According to LAK, monoclinic ordered GeS₀.₁₂₅Se₀.₈₇₅ (space group Pm, No. 6) (biaxial ε_∥ = -3%, (001) plane) has a mean electron effective mass of 0.23 m_e.

Experimentally, unstrained ZnS (hexagonal (C6v)) has an electron mass of 0.28 m_e (single crystal). At the r2SCAN level, hexagonal zinc sulfide (ZnS) (space group P6₃mc, No. 186) ((0001) plane strained biaxially by +1.6%, remaining dimensions unchanged) shows a mean electron effective mass of 0.19 m_e.

According to PBE, rhombohedral ordered SnZr₀.₅Ti₀.₅O₃ (space group R3m, No. 160) has a mean electron effective mass of 1.41 m_e.

According to revPBE+D3(BJ), hexagonal H₄NF (space group P6₃mc, No. 186) has a mean electron effective mass of 0.60 m_e.

At the r2SCAN+rVV10 level, monoclinic ordered GeS₀.₂₅Se₀.₅Te₀.₂₅ (space group Pm, No. 6) (biaxial ε_∥ = +1%, (001) plane) (remark: doubtful) shows a mean electron effective mass of 0.27 m_e.

Experimentally, Si3N4 (amorphous) has an electron mass of 0.5 m_e (film, approximate value). At the PBE level, cubic silicon nitride (biaxial ε_∥ = +2.4%, (001) plane) shows a mean electron effective mass of 0.38 m_e.

According to LAK, Sn2ZrHfO6 (space group Pmm2) (on the lattice of Ge2ZrHfO6) has a mean electron effective mass of 0.33 m_e.

According to r2SCAN, trigonal strontium magnesium niobate (Sr₃MgNb₂O₉) (space group P3̄m1, No. 164) has a mean electron effective mass of 0.71 m_e.

At the PBE level, orthorhombic AgCuO (space group Cmme, No. 67) shows a mean electron effective mass of 0.79 m_e.

At the rev-vdW-DF2 level, beta-tin selenide (remark: doubtful: the gap is so narrow that the bands may be inverted) shows a mean electron effective mass of 0.20 m_e.

At the PBEsol level, monoclinic ZnAl₂GeN₄ (space group Pm, No. 6) shows a mean electron effective mass of 0.23 m_e.

According to PBE+U, tetragonal LiCa₂LaTi₄O₁₂ (space group I4/mmm, No. 139) (at 16 GPa) has a mean electron effective mass of 0.59 m_e.

At the PBEsol level, rhombohedral ordered Cd₀.₅Hg₀.₅ZrS₃ (space group R32, No. 155) (biaxial ε_∥ = -1.6%, (0001) plane) shows a mean electron effective mass of 0.39 m_e.

At the SCAN level, cubic Mg₄TiSiO₈ (space group F4̄3m, No. 216) (remark: doubtful) shows a mean electron effective mass of 3.74 m_e.

At the PBEsol level, rhombohedral ordered In₀.₅Al₁.₅O₃ (space group R3, No. 146) (biaxial ε_∥ = +2.4%, (0001) plane) shows a mean electron effective mass of 0.33 m_e.

At the PBEsol+U level, BaPbTi2O6 (space group Amm2) (at 6 GPa) shows a mean electron effective mass of 0.70 m_e.